Lu2Ti4O11 (C2/c) | r2SCAN meta-GGA | pressure derivative of the band gap: 10.6 meV/GPa | calculated bandgap volume deformation potential α_V: -1.77 eV | calculated slope of the minimum direct gap vs. ln(V/V_0): -1.63 eV | hydrostatic bulk modulus: 167 GPa